DFT results

HSE gives TaNbV3Al [R3m] a volume of 15.0 Å³/atom.